DFT results

formula & system & functional & remark & result \\
\hline
4H-SiC & F$_\text{C}$–P$_\text{Si}$ complex, 4H polytype, charge +1, spin 1/2, on the hexagonal site of Si and the quasi-cubic site of C, about C1 symmetry, nucleus: C with 1 P at 1.87 Å and 3 Si at 1.88 to 1.91 Å, 4.88 Å from the atom with the most spin & r2SCAN on HSE06 geometries & - & ∫(ρ↑ − ρ↓) dV over the atom's Voronoi cell 0.032 electrons \\
beta-Si$_3$N$_4$ & Cr$_\text{Si}$ center, charge 0, spin 1, about Cs symmetry, nucleus: Cr with 4 N at 1.79 to 1.84 Å, part of the defect and with the most spin & PBEsol on HSE06 geometries & - & ∫(ρ↑ − ρ↓) dV over the atom's Voronoi cell 1.775 electrons \\
baddeleyite-type HfO$_2$ & Fe$_\text{i}$ center, charge -1, spin 1/2, about C1 symmetry, nucleus: Hf with 7 O at 2.05 to 2.30 Å and 1 Fe at 2.62 Å, 2.62 Å from the atom with the most spin & PBEsol on HSE06 geometries & - & ∫(ρ↑ − ρ↓) dV over the atom's Voronoi cell -0.026 electrons \\
Si & Au$_\text{Si}$–N$_\text{Si}$ complex, charge 0, spin 1, about C3v symmetry, nucleus: Si with 4 Si at 2.34 to 2.36 Å, 3.82 Å from the atom with the most spin, mean of 3 alike & HSE & the ground state is unsure & ∫(ρ↑ − ρ↓) dV over the atom's Voronoi cell 0.006 electrons; local s-channel spin population (PAW-sphere projection) -0.001 electrons; atomic p spin population ρ$_p$ (PAW sphere) -0.002 electrons; d contribution to the site's PAW-sphere spin magnetisation 0.002 electrons \\